Simulation summary

gas-phase addition pathway from MoO₂Cl₂ + H₂S to MoO(OH)(SH)Cl₂ by ωB97X-D3(BJ) → Hirshfeld charge on the Mo in the product 0.83 e